Calculated properties

r2SCAN+rVV10 gives a sulfur atom occupying a chlorine lattice site in tetragonal K$_2$MgCl$_2$I$_2$ in I4/mmm (1 of 10 replaced) (remark: doubtful: it includes the strain energy of another functional's geometry) an energy of substitution of 2.79 eV.

PBEsol+D3 predicts that an aluminum atom occupying a silicon lattice site (6-fold site) in monoclinic Sn$_2$GeSi$_3$N$_8$ in C2/m (1 of 6 replaced) (remark: doubtful: it includes the strain energy of another functional's geometry) has an energy of substitution of 0.23 eV.

SCAN gives a bromine atom occupying a sulfur lattice site in monoclinic Na$_2$Al$_2$SSe$_3$ in C2 (1 of 6 replaced) (remark: doubtful: it includes the strain energy of another functional's geometry) an energy of substitution of 2.32 eV.

DFT-PBEsol predicts that Pt substituting for Pd (site 1 of 3) in Ca6Pd5 in C2/m (1 in 15) has an energy of substitution of -0.55 eV.

DFT-PBEsol predicts that a lead atom occupying an indium lattice site (next to 9 In) in trigonal CoIn$_8$ in P31m (1 of 24 replaced) has an energy of substitution of 0.12 eV.

DFT (LDA) gives an arsenic atom occupying a tellurium lattice site (site 1 of 2) in monoclinic Al$_2$Te$_2$BrI in Cm (1 of 12 replaced) an energy of substitution of 1.51 eV.

BLYP predicts that a selenium atom occupying a sulfur lattice site (next to 1 As and 3 Bi) in orthorhombic Bi$_3$AsS$_6$ in Cmc2$_1$ (1 of 24 replaced) (remark: doubtful: it includes the strain energy of another functional's geometry) has an energy of substitution of -0.22 eV.

WC gives a platinum atom occupying a ruthenium lattice site in hexagonal Mg$_3$Ru$_2$Ga$_3$ in P$\bar{6}$2m (1 of 6 replaced) (remark: doubtful: it includes the strain energy of another functional's geometry) an energy of substitution of -0.90 eV.

DFT-PBEsol predicts that a gallium atom occupying a silicon lattice site in chalcopyrite cadmium silicon phosphide (1 of 8 replaced) has an energy of substitution of 0.74 eV.

DFT-r2SCAN predicts that Fe substituting for Ir (4-fold site) in Ca2Ir3PtSi4 in C222 (1 in 9) has an energy of substitution of 1.70 eV.

rev-vdW-DF2 predicts that a cobalt atom occupying a rhodium lattice site in trigonal RhCu$_2$ in P$\bar{3}$m1 (1 of 9 replaced) (remark: doubtful: it includes the strain energy of another functional's geometry) has an energy of substitution of 0.14 eV.

DFT (LDA) gives Mg substituting for In (site 2 of 4) in In4GaAlSb6 in Pmm2 (1 in 8) (remark: doubtful: it includes the strain energy of another functional's geometry) an energy of substitution of -0.51 eV.

SOGGA predicts that an indium atom occupying a zirconium lattice site (site 1 of 2) in trigonal HfZr$_2$TiSe$_8$ in P3m1 (1 of 8 replaced) (remark: doubtful: it includes the strain energy of another functional's geometry) has an energy of substitution of 3.61 eV.

DFT-r2SCAN predicts that a magnesium atom occupying a zirconium lattice site in monoclinic zirconia (1 of 8 replaced) has an energy of substitution of 7.91 eV.

PET-MAD-S 1.6 (machine-learned potential) gives the point defect Se_S (next to 1 Mo and 2 Re) in NbMo2ReS8 in Pmm2, No. 25 (1 out of 16) (remark: doubtful: it includes the strain energy of another functional's geometry) an energy of substitution of 0.32 eV.

DFT-PBEsol predicts that a copper atom occupying a silver lattice site in monoclinic RhAgTe$_4$ in P2/m (1 of 4 replaced) has an energy of substitution of -0.04 eV.

DFT (LDA) predicts that a germanium atom occupying a tin lattice site in tetragonal Ga$_2$SnBi$_2$ in I4/mmm (1 of 5 replaced) (remark: doubtful: it includes the strain energy of another functional's geometry) has an energy of substitution of 0.30 eV.

MACE-MPA-0 (machine-learned potential) predicts that S substituting for Cl in Cs2PuCl6 in P-3m1 (1 in 18) has an energy of substitution of 2.44 eV.

r2SCAN+D3(BJ)-ATM predicts that P substituting for N in ScZrN in P3m1 (1 in 9) has an energy of substitution of 1.82 eV.

DFT-HSE06 predicts that a phosphorus atom occupying a selenium lattice site in hexagonal ordered ZnS$_{0.75}$Se$_{0.25}$ in P6$_3$mc (1 of 6 replaced) (remark: doubtful: it includes the strain energy of another functional's geometry) has an energy of substitution of 2.38 eV.

DFT-HSE06 predicts that a sulfur atom occupying an oxygen lattice site (5-fold site) in monoclinic Sr$_2$CrNbO$_6$ in C2/m (1 of 18 replaced) (remark: not the ground state; doubtful: it includes the strain energy of another functional's geometry) has an energy of substitution of 4.16 eV.

PET-OMat-S+D3(BJ) (machine-learned potential) predicts that Ti substituting for Cu in chalcostibite CuSbS2 in Pnma (1 in 8) has an energy of substitution of -0.86 eV.

GAM gives C substituting for O (next to 1 Ir) in Ba2IrO4 in I4/mmm (1 in 20) (remark: doubtful: it includes the strain energy of another functional's geometry) an energy of substitution of 5.19 eV.

rev-vdW-DF2 predicts that a chlorine atom occupying a selenium lattice site (6-fold site) in triclinic Sb$_2$SeTe$_2$ in P$\bar{1}$ (1 of 6 replaced) (remark: doubtful: it includes the strain energy of another functional's geometry) has an energy of substitution of -0.43 eV.

GAM gives a tantalum atom occupying a titanium lattice site in tetragonal Ti$_2$Ni$_2$Ag in P4/mbm (1 of 12 replaced) an energy of substitution of 0.65 eV.

r2SCAN+SOC predicts that a zinc atom occupying a cadmium lattice site (site 1 of 8) in rhombohedral ordered CdS$_{0.75}$Se$_{0.25}$ in R3m (1 of 24 replaced) (remark: doubtful: it includes the strain energy of another functional's geometry) has an energy of substitution of -0.16 eV.

DFT-r2SCAN gives Mg substituting for Al in Pt3Al in I4/mcm (1 in 8) an energy of substitution of 0.62 eV.

DFT-PBEsol predicts that Pb substituting for Bi in Na2YBiTe4 in P2/m (1 in 4) has an energy of substitution of 0.49 eV.

DFT-HSE06 gives an arsenic atom occupying a nitrogen lattice site in tetragonal La$_2$PtN$_2$ in I4/mmm (1 of 10 replaced) an energy of substitution of 1.48 eV.

DFT-HSE06 gives a molybdenum atom occupying an yttrium lattice site in tetragonal yttrium dicarbide (1 of 16 replaced) an energy of substitution of 3.92 eV.

r2SCAN+SOC predicts that a sulfur atom occupying a selenium lattice site in hexagonal Zr$_5$Pb$_3$Se in P6$_3$/mcm (1 of 4 replaced) (remark: doubtful: it includes the strain energy of another functional's geometry) has an energy of substitution of -0.85 eV.

DFT-PBEsol gives a tantalum atom occupying a hafnium lattice site in orthorhombic TlCuHfS$_3$ in Cmcm (1 of 6 replaced) an energy of substitution of 2.28 eV.